Computed values

Q: What does scalar-relativistic r²SCAN give for an isolated pair of neutral Be and Cs atoms (lowest electronic state found, the interaction energy over the bare nuclei's repulsion) (remark: not checked against measurements)?
A: The φ(r = 0.4 Å) is 0.114, the φ(r = 0.45 Å) is 0.0965, the φ(r = 0.5 Å) is 0.0818, the φ(r = 0.6 Å) is 0.0586, the φ(r = 0.7 Å) is 0.0426 and the φ(r = 0.8 Å) is 0.0319.